DFT results

With hybrid DFT (HSE06), we obtain for the (1 0 0) face of ZrRu2Si2 (space group I4/mmm) (8.1 Å film) a density of states within about 0.2 eV of the Fermi level of 0.390 states/eV per atom.
With hybrid DFT (HSE06), we obtain for the (1 0 0) face of La6ZnIn (space group I4/mmm) (7.9 Å film) a density of states within about 0.2 eV of the Fermi level of 0.850 states/eV per atom.
With SOGGA, we obtain for a sheet of HfTiSSe3 (space group C2/m) (2 layers) a density of states within about 0.2 eV of the Fermi level of 0.143 states/eV per atom.
With DFT (PBEsol), we obtain for the (11-20) face of SnSi3C (space group R3m) (5.5 Å film) a density of states within about 0.2 eV of the Fermi level of 0.251 states/eV per atom.
Calculations on the (1 0 0) face of Fe5Co3 (space group I4/mmm) (7.9 Å film) with DFT (r2SCAN) yield a density of states within about 0.2 eV of the Fermi level of 0.471 states/eV per atom, a spin polarisation near the Fermi level of -49.04 % and a largest spin moment on one atom of 3.077 μB.
With vdW-DF2, we obtain for the (1 1 0) face of TiFeIrGa (space group F-43m) (6.3 Å film) a density of states within about 0.2 eV of the Fermi level of 0.888 states/eV per atom, a spin polarisation near the Fermi level of -28.45 % and a largest spin moment on one atom of 1.743 μB.
With HSEsol, we obtain for TaTi2C3 (space group P-3m1) a density of states within about 0.2 eV of the Fermi level of 0.199 states/eV per atom.
With DFT (LDA), we obtain for the (0 0 1) face of Ni3Si4 (space group C2/m) (17.9 Å film) a density of states within about 0.2 eV of the Fermi level of 0.314 states/eV per atom.
With r²SCAN+D3(BJ), we obtain for the (110) surface of La8AuZn2 (space group C2/m) (10.0 Å film) a density of states within about 0.2 eV of the Fermi level of 1.218 states/eV per atom.
Calculations on the (110) surface of AuAg4Zn4 (space group I4/mmm) (6.2 Å film) with DFT (r2SCAN) yield a density of states within about 0.2 eV of the Fermi level of 0.341 states/eV per atom.
Calculations on the (1 1 0) face of CsCl-type NpTe (10.4 Å film) with PBEsol+SOC yield a density of states within about 0.2 eV of the Fermi level of 2.829 states/eV per atom, a largest spin moment on one atom of 4.033 μB and a largest orbital moment on one atom, in size of 3.539 μB.
Calculations on the (1 1 0) face of Mg4AgGa5 (space group P4/mmm) (6.3 Å film) with hybrid DFT (HSE06) yield a density of states within about 0.2 eV of the Fermi level of 0.390 states/eV per atom.